Simulation summary

Q: What does r²SCAN give for CdHgSnSiP$_{4}$ [#40]?
A: The Hg$_{2}$SnSiP$_{4}$–Cd$_{2}$SnSiP$_{4}$ mixing energy (Ama2 endmembers as reference) is 0.936 meV atom⁻¹.